crystal  symmetry  theory  calculated density [g/cm3]  cohesion energy [eV per atom]
Ca<sub>3</sub>La<sub>2</sub>N<sub>4</sub>  Pnnm  DFT-r2SCAN  4.73  4.81